Calculated properties

Within LC-ωPBE-D3(BJ)/SMD//B3LYP-D4, the aqueous cleavage of the Y-O bond of Y(OH)F(H2O)-OY(OH)2(H2O) (a cluster model of Y2O3) by H3PO4 (3 further explicit waters, etchant at 1 mol/L, a path on which the metal first binds the new group) (remark: this method missed its lab check; includes the metal's uptake of water; the metal may hold too few waters; forms with a further bridge, which can be much lower, were left out) is found to have a Gibbs free energy of the reactant complex relative to the separated reactants at 25 °C of -140.8 kJ/mol, a G_rel of the 1st TS (forming Y–O bond, 25 °C, zero at separated reactants) of -132.3 kJ/mol, a Gibbs free energy at 25 °C of intermediate Int1 (after the metal binds a new ligand other than water, before bond cleavage) referenced to the infinitely separated reactants of -172.2 kJ/mol and a free energy of the second transition state (formation of the Y–O bond) relative to the isolated reactants at 25 °C of -162.0 kJ/mol. An Al-vacancy complex (AlC–VC) in diamond (carbon) (charge -2, spin 1/2, about C2h symmetry, nucleus: C with 4 C at 1.53 to 1.55 Å, 2.45 Å from the atom with the most spin, mean of 4 alike) was studied in r2SCAN on HSE06 geometries, where its atomic spin population (Voronoi partitioning) equals 0.012 electrons. A surface Si atom (bonded to 3 Ge, and to W of the adsorbate; 0.1 Å below the adsorbate-free surface's top heavy atom) beside the adsorbed product of the step Si-H* + WF6 → Si-WF5* + HF on Si0.5Ge0.5(100)-(2×1), with one H on each dimer atom (coverage 0.82 per nm²) was studied in r2SCAN on r2SCAN+rVV10 geometries (remark: one random arrangement of the alloy; the product may have lower forms), where its Bader charge on Si in the ground state equals 0.38 e. Within LAK with a full core hole on r2SCAN geometries, the O atom (of those within 4 Å) whose 1s level changes most at an O vacancy (charge +2) in amorphous In-Zn mixed oxide with a molar In-to-Zn ratio of 5:1 (remark: such values missed their lab check; a learned potential made the glass; some sites aren't minima in HSE06; some sites include a lasting rearrangement of the glass) is found to have an O K-edge absorption onset shift relative to the same atom without the defect, maximum over 34 sites of 0.42 eV, a 1σ spread in the O K-edge onset shift across 34 sites of 0.42 eV, an O K-edge XAS onset shift vs. the same atom without the defect (mean of the 4 sites with 2 In and 1 Zn nearest neighbors) of -0.35 eV, an O K-edge XAS onset shift versus the same atom in the defect-free cell, averaged over 7 sites with 3 In neighbours of -0.73 eV, an O K-edge XAS onset shift vs. the same atom without the defect (mean of the 8 sites with 3 In and 1 Zn nearest neighbors) of -0.14 eV and an O K-edge XAS onset shift versus the same atom in the defect-free cell, averaged over 13 sites with 4 In neighbours of -0.11 eV.